First-principles data

Q: What does a collision-limit estimate on ωB97M-V//PBE0-D3(BJ) give for the gas-phase reaction Si(OMe)3(OEt) → Si(OMe)2(OEt) + OMe (remark: not checked against measurements)?
A: The upper-limit estimate of log10(k<sub>∞</sub> / s⁻¹) at T = 200 °C is -37.9, the upper-limit estimate of log10(k<sub>∞</sub> / s⁻¹) at T = 300 °C is -27.8 and the upper-limit estimate of log10(k<sub>∞</sub> / s⁻¹) at T = 400 °C is -20.8.

Q: What does a collision-limit estimate on CCSD(T)//PBE0-D3(BJ) give for the gas-phase reaction NHI2 → NI2 + H (remark: not checked against measurements)?
A: The upper-limit estimate of log10(k<sub>∞</sub> / s⁻¹) at T = 200 °C is -23.1, the upper-limit estimate of log10(k<sub>∞</sub> / s⁻¹) at T = 300 °C is -16.2 and the upper-limit estimate of log10(k<sub>∞</sub> / s⁻¹) at T = 400 °C is -11.3.

Q: What does a collision-limit estimate on PBE0-D3(BJ) give for the gas-phase reaction TeMe → Te + Me (remark: not checked against measurements; spin-orbit coupling is treated only roughly)?
A: The upper-limit estimate of log10(k<sub>∞</sub> / s⁻¹) at T = 200 °C is -9.5, the upper-limit estimate of log10(k<sub>∞</sub> / s⁻¹) at T = 300 °C is -5.0 and the upper-limit estimate of log10(k<sub>∞</sub> / s⁻¹) at T = 400 °C is -1.9.

Q: What does a collision-limit estimate on ωB97M(2)//PBE0-D3(BJ) give for the gas-phase reaction SnF(OH)3 → SnF(OH)2 + OH (remark: not checked against measurements)?
A: The upper-limit estimate of log10(k<sub>∞</sub> / s⁻¹) at T = 200 °C is -23.4, the upper-limit estimate of log10(k<sub>∞</sub> / s⁻¹) at T = 300 °C is -16.2 and the upper-limit estimate of log10(k<sub>∞</sub> / s⁻¹) at T = 400 °C is -11.2.

Task: estimate the a collision-limit estimate on PBE0-D3(BJ) result for the gas-phase reaction IrCp(cod) → Ir(cod) + Cp (cod: 1,5-cyclooctadiene) (remark: not checked against measurements).
Answer: upper-limit estimate of log10(k<sub>∞</sub> / s⁻¹) at T = 200 °C -30.9, upper-limit estimate of log10(k<sub>∞</sub> / s⁻¹) at T = 300 °C -21.9 and upper-limit estimate of log10(k<sub>∞</sub> / s⁻¹) at T = 400 °C -15.6

Task: estimate the a collision-limit estimate on r2SCAN-D4//PBE0-D3(BJ) result for the gas-phase reaction Ga(NMe2)2(OH) → Ga(NMe2)(OH) + NMe2 (remark: not checked against measurements).
Answer: upper-limit estimate of log10(k<sub>∞</sub> / s⁻¹) at T = 200 °C -10.3, upper-limit estimate of log10(k<sub>∞</sub> / s⁻¹) at T = 300 °C -5.1 and upper-limit estimate of log10(k<sub>∞</sub> / s⁻¹) at T = 400 °C -1.5

Q: What does a collision-limit estimate on ωB97M-V//PBE0-D3(BJ) give for the gas-phase reaction TeMe(tBu) → TeMe + tBu (remark: not checked against measurements; spin-orbit coupling is treated only roughly)?
A: The upper-limit estimate of log10(k<sub>∞</sub> / s⁻¹) at T = 200 °C is -1.8, the upper-limit estimate of log10(k<sub>∞</sub> / s⁻¹) at T = 300 °C is 1.8 and the upper-limit estimate of log10(k<sub>∞</sub> / s⁻¹) at T = 400 °C is 4.4.

Q: What does a collision-limit estimate on ωB97M-V//PBE0-D3(BJ) give for the gas-phase reaction Hf(NHtBu)(OMe)3 → Hf(OMe)3 + NHtBu (remark: not checked against measurements)?
A: The upper-limit estimate of log10(k<sub>∞</sub> / s⁻¹) at T = 200 °C is -23.8, the upper-limit estimate of log10(k<sub>∞</sub> / s⁻¹) at T = 300 °C is -15.8 and the upper-limit estimate of log10(k<sub>∞</sub> / s⁻¹) at T = 400 °C is -10.2.

Task: estimate the a collision-limit estimate on CCSD(T)//PBE0-D3(BJ) result for the gas-phase reaction Ga(iPr)Cl2 → GaCl2 + iPr (remark: not checked against measurements).
Answer: upper-limit estimate of log10(k<sub>∞</sub> / s⁻¹) at T = 200 °C -12.6, upper-limit estimate of log10(k<sub>∞</sub> / s⁻¹) at T = 300 °C -7.0 and upper-limit estimate of log10(k<sub>∞</sub> / s⁻¹) at T = 400 °C -3.1

Task: estimate the a collision-limit estimate on CCSD(T)//PBE0-D3(BJ) result for the gas-phase reaction WBr4 → WBr3 + Br (remark: not checked against measurements).
Answer: upper-limit estimate of log10(k<sub>∞</sub> / s⁻¹) at T = 200 °C -16.8, upper-limit estimate of log10(k<sub>∞</sub> / s⁻¹) at T = 300 °C -10.9 and upper-limit estimate of log10(k<sub>∞</sub> / s⁻¹) at T = 400 °C -6.7

Task: estimate the a collision-limit estimate on ωB97M-V//PBE0-D3(BJ) result for the gas-phase reaction MgCp(CF3) → MgCp + CF3 (remark: not checked against measurements).
Answer: upper-limit estimate of log10(k<sub>∞</sub> / s⁻¹) at T = 200 °C -16.1, upper-limit estimate of log10(k<sub>∞</sub> / s⁻¹) at T = 300 °C -10.3 and upper-limit estimate of log10(k<sub>∞</sub> / s⁻¹) at T = 400 °C -6.1

Q: What does a collision-limit estimate on ωB97M(2)//PBE0-D3(BJ) give for the gas-phase reaction Sc(dmp)3 → Sc(dmp)2 + dmp (dmp: 3-dimethylaminopropyl) (remark: not checked against measurements; the functionals disagree widely)?
A: The upper-limit estimate of log10(k<sub>∞</sub> / s⁻¹) at T = 200 °C is -14.0, the upper-limit estimate of log10(k<sub>∞</sub> / s⁻¹) at T = 300 °C is -7.7 and the upper-limit estimate of log10(k<sub>∞</sub> / s⁻¹) at T = 400 °C is -3.2.

Q: What does a collision-limit estimate on ωB97M-V//PBE0-D3(BJ) give for the gas-phase reaction GaCpMe2 → GaMe2 + Cp (remark: not checked against measurements)?
A: The upper-limit estimate of log10(k<sub>∞</sub> / s⁻¹) at T = 200 °C is -11.9, the upper-limit estimate of log10(k<sub>∞</sub> / s⁻¹) at T = 300 °C is -6.4 and the upper-limit estimate of log10(k<sub>∞</sub> / s⁻¹) at T = 400 °C is -2.6.

Task: estimate the a collision-limit estimate on r2SCAN-D4//PBE0-D3(BJ) result for the gas-phase reaction Ti(C5Me5)(NEtMe)3 → Ti(C5Me5)(NEtMe)2 + NEtMe (remark: not checked against measurements).
Answer: upper-limit estimate of log10(k<sub>∞</sub> / s⁻¹) at T = 200 °C -6.6, upper-limit estimate of log10(k<sub>∞</sub> / s⁻¹) at T = 300 °C -1.7 and upper-limit estimate of log10(k<sub>∞</sub> / s⁻¹) at T = 400 °C 1.7

Q: What does a collision-limit estimate on r2SCAN-D4//PBE0-D3(BJ) give for the gas-phase reaction In(NCO)3 → In(NCO)2 + NCO (remark: not checked against measurements)?
A: The upper-limit estimate of log10(k<sub>∞</sub> / s⁻¹) at T = 200 °C is -16.8, the upper-limit estimate of log10(k<sub>∞</sub> / s⁻¹) at T = 300 °C is -10.6 and the upper-limit estimate of log10(k<sub>∞</sub> / s⁻¹) at T = 400 °C is -6.2.

Task: estimate the a collision-limit estimate on CCSD(T)//PBE0-D3(BJ) result for the gas-phase reaction SnCl2(AsH3) → SnCl2 + AsH3 (remark: not checked against measurements; at the collision or kT/h limit).
Answer: upper-limit estimate of log10(k<sub>∞</sub> / s⁻¹) at T = 200 °C 13.0 and upper-limit estimate of log10(k<sub>∞</sub> / s⁻¹) at T = 300 °C 13.1

Task: estimate the a collision-limit estimate on r2SCAN-D4//PBE0-D3(BJ) result for the gas-phase reaction SiI → Si + I (remark: not checked against measurements).
Answer: upper-limit estimate of log10(k<sub>∞</sub> / s⁻¹) at T = 200 °C -18.8, upper-limit estimate of log10(k<sub>∞</sub> / s⁻¹) at T = 300 °C -12.9 and upper-limit estimate of log10(k<sub>∞</sub> / s⁻¹) at T = 400 °C -8.8

Q: What does a collision-limit estimate on PBE0-D3(BJ) give for the gas-phase reaction V(O)Et3 → V(O)Et2 + Et (remark: not checked against measurements)?
A: The upper-limit estimate of log10(k<sub>∞</sub> / s⁻¹) at T = 200 °C is -1.9, the upper-limit estimate of log10(k<sub>∞</sub> / s⁻¹) at T = 300 °C is 1.7 and the upper-limit estimate of log10(k<sub>∞</sub> / s⁻¹) at T = 400 °C is 4.2.

Task: estimate the a collision-limit estimate on PBE0-D3(BJ) result for the gas-phase reaction PbH → Pb + H (remark: not checked against measurements; spin-orbit coupling is treated only roughly).
Answer: upper-limit estimate of log10(k<sub>∞</sub> / s⁻¹) at T = 200 °C -4.9, upper-limit estimate of log10(k<sub>∞</sub> / s⁻¹) at T = 300 °C -1.6 and upper-limit estimate of log10(k<sub>∞</sub> / s⁻¹) at T = 400 °C 0.8

Task: estimate the a collision-limit estimate on ωB97M-V//PBE0-D3(BJ) result for the gas-phase reaction MgI → Mg + I (remark: not checked against measurements).
Answer: upper-limit estimate of log10(k<sub>∞</sub> / s⁻¹) at T = 200 °C -3.9, upper-limit estimate of log10(k<sub>∞</sub> / s⁻¹) at T = 300 °C -0.8 and upper-limit estimate of log10(k<sub>∞</sub> / s⁻¹) at T = 400 °C 1.4

Task: estimate the a collision-limit estimate on CCSD(T)//PBE0-D3(BJ) result for the gas-phase reaction SiCpMe3 → SiCpMe2 + Me (remark: not checked against measurements).
Answer: upper-limit estimate of log10(k<sub>∞</sub> / s⁻¹) at T = 200 °C -23.4, upper-limit estimate of log10(k<sub>∞</sub> / s⁻¹) at T = 300 °C -16.1 and upper-limit estimate of log10(k<sub>∞</sub> / s⁻¹) at T = 400 °C -10.9

Q: What does a collision-limit estimate on r2SCAN-D4//PBE0-D3(BJ) give for the gas-phase reaction Ru(CO)4(SMe2) → Ru(CO)4 + Me2S (remark: not checked against measurements)?
A: The upper-limit estimate of log10(k<sub>∞</sub> / s⁻¹) at T = 200 °C is 5.7, the upper-limit estimate of log10(k<sub>∞</sub> / s⁻¹) at T = 300 °C is 8.0 and the upper-limit estimate of log10(k<sub>∞</sub> / s⁻¹) at T = 400 °C is 9.6.

Q: What does a collision-limit estimate on ωB97M-V//PBE0-D3(BJ) give for the gas-phase reaction AlF2Cl → AlFCl + F (remark: not checked against measurements)?
A: The upper-limit estimate of log10(k<sub>∞</sub> / s⁻¹) at T = 200 °C is -53.5, the upper-limit estimate of log10(k<sub>∞</sub> / s⁻¹) at T = 300 °C is -41.2 and the upper-limit estimate of log10(k<sub>∞</sub> / s⁻¹) at T = 400 °C is -32.5.

Q: What does a collision-limit estimate on ωB97M-V//PBE0-D3(BJ) give for the gas-phase reaction Ni(PF3)2 → Ni(PF3) + PF3 (remark: not checked against measurements)?
A: The upper-limit estimate of log10(k<sub>∞</sub> / s⁻¹) at T = 200 °C is 1.5, the upper-limit estimate of log10(k<sub>∞</sub> / s⁻¹) at T = 300 °C is 4.4 and the upper-limit estimate of log10(k<sub>∞</sub> / s⁻¹) at T = 400 °C is 6.4.